Calculated properties

Crystal & Space group & Functional & Result & expt. \\
\hline
K3Fe4Ni2As6 & C2/m & r2SCAN & crystallographic density Dx 4.85 g/cm^3; cohesive energy Ec 3.58 eV atom⁻¹; density of states at the Fermi energy 0.41 per eV per atom & - \\
L10 CoNi & P4/mmm & r2SCAN & crystallographic density Dx 9.19 g/cm^3; cohesive energy Ec 4.70 eV atom⁻¹; density of states at the Fermi energy 0.62 per eV per atom & - \\
Cs2V2HBr5 & Amm2 & r²SCAN+U & crystallographic density Dx 4.10 g/cm^3 & - \\
ZnSe2·5H2O & P2_1 & r²SCAN+rVV10 & crystallographic density Dx 2.99 g/cm^3; ΔE vs. competing phases 53 meV per atom; cohesive energy Ec 3.41 eV atom⁻¹ & - \\
Sr2BN2Br & R-3m & r2SCAN & crystallographic density Dx 3.74 g/cm^3; ΔE vs. competing phases -49 meV per atom; cohesive energy Ec 5.06 eV atom⁻¹ & Sr2BN2Br (trigonal): density 3.77 g/cm³ (X-ray density) \\
Pb7Te6I2 & P-1 & PBEsol & crystallographic density Dx 7.63 g/cm^3 & - \\
Si2O3Cl2 & P321 & vdW-DF-cx & crystallographic density Dx 1.75 g/cm^3; ΔE vs. competing phases 29 meV per atom & - \\
Na2Cr3Si2O8 & P4 & r²SCAN+U & crystallographic density Dx 3.49 g/cm^3; ΔE vs. competing phases 303 meV per atom & - \\